Calculated properties

1. Cd4Zn2Se5Te [P3m1]: mBEEF calculated widest DOS gap near the Fermi level EF 0.465 eV, calculated occupied-unoccupied gap 0.465 eV
2. low quartz (SiO2), Nb-for-Si substitution (Nb_Si), sublattice concentration 1/9: PBEsol calculated widest DOS gap near the Fermi level EF 3.700 eV, calculated occupied-unoccupied gap 1.074 eV; vs lab value: undoped SiO2 (quartz, P3121): band gap = 9.0 eV (approximate)
3. Sr6Sn2O [P21/c, #14]: HISS calculated widest DOS gap near the Fermi level EF 0.668 eV, calculated occupied-unoccupied gap 0.668 eV
4. NiCl2 [P63mc, #186], S-for-Cl substitution (S_Cl) (site 2 of 2), sublattice concentration 1/16: HSE06 calculated widest DOS gap near the Fermi level EF 2.236 eV, calculated occupied-unoccupied gap 0.000 eV, total spin moment ms of the cell 15 μ_B, largest on-site spin moment 1.635 μ_B; vs lab value: undoped NiCl2 (R-3m): band gap = 4.7 eV
5. MgHgS2 [Cm, #8]: N12-SX calculated widest DOS gap near the Fermi level EF 2.150 eV, calculated occupied-unoccupied gap 2.150 eV
6. WMo3Se4Te4 [Pmm2, #25], neutral Te vacancy (V_Te) (next to 3 Mo), 24-atom host supercell: HSE06 calculated widest DOS gap near the Fermi level EF 0.364 eV, calculated occupied-unoccupied gap 0.364 eV
7. FrKAg2Te2 [P-3m1, #164], Cl-for-Te substitution (Cl_Te), sublattice concentration 1/8: HSE06 calculated widest DOS gap near the Fermi level EF 0.630 eV, calculated occupied-unoccupied gap 0.000 eV
8. Cd3Zn3S5Se [P1, #1], neutral Zn vacancy (V_Zn) (site 1 of 3), 24-atom host supercell: PBE0 (remark: doubtful: the moment doesn't fit the electron count, so bands are partly filled on this k-mesh) calculated widest DOS gap near the Fermi level EF 1.654 eV, calculated occupied-unoccupied gap 0.000 eV, total spin moment ms of the cell 1 μ_B, largest on-site spin moment 0.272 μ_B
9. Ga7AlSe6S2 [P3m1, #156]: HISS calculated widest DOS gap near the Fermi level EF 2.082 eV, calculated occupied-unoccupied gap 2.082 eV
10. LiH3N3C3O3Cl [R3m, #160], neutral H vacancy (V_H), 28-atom host supercell: PBEsol+SOC calculated widest DOS gap near the Fermi level EF 2.981 eV, calculated occupied-unoccupied gap 0.755 eV
11. Mg3Cd2Zn2O7 [Cm]: GW (G₀W₀@r²SCAN) calculated widest DOS gap near the Fermi level EF 2.251 eV, calculated occupied-unoccupied gap 2.251 eV
12. Ba2AuN [R-3m, #166]: HSE06 calculated widest DOS gap near the Fermi level EF 1.204 eV, calculated occupied-unoccupied gap 1.204 eV